DFT results

With GGA-PBEsol, we obtain for CuNiSr2 (space group Amm2) a bulk modulus of 31 GPa. Calculations on MgZnSi2P4 (space group I-4) with WC yield a mean electron effective mass of 0.33 electron masses. Calculations on Cu3Nb (space group P4/nmm) with PET-OMat-S (machine-learned potential) (remark: without LO-TO splitting) yield a highest zone-center phonon frequency of 241 cm⁻¹. With PBEsol+D3(BJ), we obtain for Bi2Al5AsSe3 (space group Pmm2) a volume of 26.6 Å³ per atom.